[DFT (r2SCAN)] TiV2As3 (Pmc21): net spin moment = 0.0 Bohr magnetons per atom
[DFT (r2SCAN)] V12NiAl3 (Pmmm, No. 47): net spin moment = 0.0 Bohr magnetons per atom
[DFT (r2SCAN)] RbNpVO6 (C2, No. 5): net spin moment = 0.1 Bohr magnetons per atom
[r2SCAN+U+rVV10] nissonite (Cu2Mg2(PO4)2(OH)2·5H2O): net spin moment = 0.0 Bohr magnetons per atom
[DFT (r2SCAN)] VMnFe6 (Pm-3): net spin moment = 1.4 Bohr magnetons per atom
[r2SCAN+U] Sr2Ca2Mn3TiO12 (Pm): net spin moment = 0.0 Bohr magnetons per atom
[r2SCAN+U] Ca2Gd2NiMnO8 (Cm, No. 8): net spin moment = 0.4 Bohr magnetons per atom
[r2SCAN+U] LiPuBr3 (P21/m): net spin moment = 1.2 Bohr magnetons per atom